Computed values

[r²SCAN] WMoS3O in Imma: D(E) averaged from about 0.4 eV below to about 0.4 eV above EF = 0.599 states/eV per atom